Computed values

Q: What does MACE-MPA-0+D3(BJ) (machine-learned potential) give for Zn$_2$CdHg$_3$O$_6$ (space group P1)?
A: The transverse speed of sound in a polycrystal is 1.333 km/s and the elastic Debye temperature is 180.4 K.

Task: estimate the PBEsol result for AlBN$_2$ (space group Pmn2$_1$).
Answer: transverse speed of sound in a polycrystal 6.984 km/s and elastic Debye temperature 1152 K

Q: What does SevenNet-0 (machine-learned potential) give for Sc$_4$S$_7$O (space group Cm) (remark: doubtful: it relaxed to a cell whose proportions differ from the given one's by over 8%)?
A: The transverse speed of sound in a polycrystal is 2.518 km/s and the elastic Debye temperature is 317.4 K.

Task: estimate the PBEsol result for BaSr5SPo3Te2 (space group Cm).
Answer: transverse speed of sound in a polycrystal 1.922 km/s and elastic Debye temperature 191.7 K

Q: What does PBEsol give for Na$_2$LaBiSe$_4$ (space group P2/m)?
A: The transverse speed of sound in a polycrystal is 1.967 km/s and the elastic Debye temperature is 216.8 K.

Q: What does PBEsol give for Al$_3$As$_2$Sb (space group P6$_3$mc)?
A: The transverse speed of sound in a polycrystal is 2.934 km/s and the elastic Debye temperature is 333.4 K.

Task: estimate the PET-OMAD-S (machine-learned potential) result for Na$_4$Ca$_4$As$_3$P (space group P$\bar{4}$3m).
Answer: transverse speed of sound in a polycrystal 2.805 km/s and elastic Debye temperature 310.4 K

Q: What does EAM (force field) give for Mg$_5$TiAl$_2$ (space group C222) (remark: doubtful: it relaxed to a cell whose proportions differ from the given one's by over 8%)?
A: The transverse speed of sound in a polycrystal is 2.370 km/s and the elastic Debye temperature is 293.3 K.

Task: estimate the PBEsol result for La$_3$YSe$_8$ (space group Cm).
Answer: transverse speed of sound in a polycrystal 1.752 km/s and elastic Debye temperature 194.3 K

Q: What does PET-OMAD-S (machine-learned potential) give for SiAsN (space group P2$_1$3)?
A: The transverse speed of sound in a polycrystal is 4.034 km/s and the elastic Debye temperature is 582.0 K.

Q: What does r2SCAN give for MgZnCdSe$_3$ (space group P1)?
A: The transverse speed of sound in a polycrystal is 2.054 km/s and the elastic Debye temperature is 232.3 K.

Task: estimate the PBEsol result for Al$_3$NP$_2$ (space group Imm2).
Answer: transverse speed of sound in a polycrystal 4.664 km/s and elastic Debye temperature 608.2 K

Q: What does PBEsol give for Ca2LaTaO6 (space group C2/m)?
A: The transverse speed of sound in a polycrystal is 2.989 km/s and the elastic Debye temperature is 413.4 K.

Task: estimate the PET-OMat-S (machine-learned potential) result for Ta$_2$Nb$_2$W$_4$B$_3$C (space group Cm).
Answer: transverse speed of sound in a polycrystal 2.669 km/s and elastic Debye temperature 371.7 K

Task: estimate the r2SCAN result for Sn$_2$GeSi$_7$ (space group Imm2).
Answer: transverse speed of sound in a polycrystal 3.854 km/s and elastic Debye temperature 446.9 K

Q: What does PET-MAD-S 1.6 (machine-learned potential) give for Cd$_2$Sn$_2$As$_2$BiSb (space group C2)?
A: The transverse speed of sound in a polycrystal is 1.784 km/s and the elastic Debye temperature is 186.9 K.

Task: estimate the PBEsol result for VWRhAu (space group Pmmm).
Answer: transverse speed of sound in a polycrystal 2.911 km/s and elastic Debye temperature 396.6 K

Q: What does MACE-MPA-0 (machine-learned potential) give for CaMgSn$_2$O$_6$ (space group R3)?
A: The transverse speed of sound in a polycrystal is 3.477 km/s and the elastic Debye temperature is 495.3 K.

Q: What does PET-MAD-S 1.6 (machine-learned potential) give for Ag$_2$Al$_2$TeSe$_3$ (space group Pm)?
A: The transverse speed of sound in a polycrystal is 1.643 km/s and the elastic Debye temperature is 184.9 K.

Q: What does PBEsol give for In$_2$Ga$_3$N$_5$ (space group Imm2)?
A: The transverse speed of sound in a polycrystal is 3.472 km/s, the elastic Debye temperature is 491.8 K and the hole mass (harmonic mean over directions) is 0.910 m_e.

Q: What does PBEsol give for InAl$_4$Sb$_3$As$_2$ (space group I$\bar{4}$m2)?
A: The transverse speed of sound in a polycrystal is 2.604 km/s and the elastic Debye temperature is 285.7 K.

Q: What does MACE-MPA-0 (machine-learned potential) give for V$_3$Co$_2$Ir (space group C2/m)?
A: The transverse speed of sound in a polycrystal is 2.779 km/s and the elastic Debye temperature is 400.1 K.

Task: estimate the PET-OMat-S (machine-learned potential) result for Ba$_4$MgZn$_3$Al$_2$ (space group Cm).
Answer: transverse speed of sound in a polycrystal 1.638 km/s and elastic Debye temperature 171.5 K

Task: estimate the PET-OMAD-S (machine-learned potential) result for Li2HfZn2In (space group I4/mmm).
Answer: transverse speed of sound in a polycrystal 2.107 km/s and elastic Debye temperature 274.5 K